First-principles data

Within HSE, the (010) surface of Fe2Pt2Pd5 (C2/m) (3.8 Å film) is found to have a work function of 4.77 eV.

Within GGA-PBEsol, Pd5V4 (I4/mmm) is found to have a formation energy of -0.20 eV/atom.

Within GGA-PBEsol, SnCdCu2Se4 (Fmm2) is found to have a lattice constant a of 8.222 Å, a lattice constant b of 8.228 Å, a lattice constant c of 11.39 Å, a density of 5.809 g/cm³, a mean distance to the nearest neighbour of 2.451 Å and a mean distance from Cu to its 4 nearest neighbours of 2.396 Å. In the lab, SnCdCu2Se4 (stannite, I-42m) shows a density of 5.778 g/cm³ (300 K, X-ray).

A (001) thin film of VScSb (ca. 13 Å thick, in the ordered crystal's own setting, outermost Sc sites occupied by Hf) was studied in AM05, where its theoretical band gap equals 0.00 eV.

Zr substituting for La in LaO2 (Immm) (1 in 10) was studied in LDA, where its substitution energy equals 0.49 eV.

Pt2Pd2Zr3As4 (Fmm2) was studied in PET-MAD-S 1.6 (machine-learned potential), where its formation energy equals -0.86 eV/atom.

The (10-10) facet of Ti2Si (P-62m) (11.8 Å thick layer) was studied in HSE (remark: doubtful: it includes the strain energy of another functional's geometry), where its surface energy equals 2.58 J/m2.

Within r²SCAN, the neutral V_Mg defect in InMgCa (P31m) (27-atom host supercell, chemical potentials taken from the elemental phases) is found to have a formation energy of 1.38 eV.

The (100) facet of PdIrGe2 (Pmn21) (10.9 Å thick layer) was studied in optB88-vdW, where its theoretical band gap equals 0.00 eV.

Within r²SCAN, the Se_Te defect (10-fold site) in Tl5Te3 (I4/mcm) (1/12 substitution) is found to have a substitution energy of 0.03 eV.

SnBa6GeO2 (Fm-3m) was studied in r²SCAN (remark: doubtful: the cell and its end members may not have kept one structure), where its energy of mixing from Ba3SnO and Ba3GeO in the Pm-3m structure equals 2.887 meV/atom.

Within r²SCAN, the Zn_Hg defect (site 1 of 3) in Hg5O4Br2 (Ibam) (1/20 substitution) is found to have a substitution energy of -2.08 eV.

Within MACE-MPA-0 (machine-learned potential), CoPt3 (I4/mmm) is found to have a bulk modulus of 253 GPa.

Within r²SCAN, the (010) surface of AuAg4Sn (Amm2) (9.2 Å film) is found to have a mean distance to the nearest neighbour of 2.802 Å, a distance between the film's outermost nuclei of 8.016 Å and a shortest distance between two atoms of 2.737 Å.

Co3RhMn4 (I4/mmm) was studied in r²SCAN, where its volume equals 12.1 Å³/atom.

PdPt5Ge2Si (Cm) was studied in rev-vdW-DF2, where its density of states within about 0.4 eV of the Fermi level equals 0.224 states/eV per atom.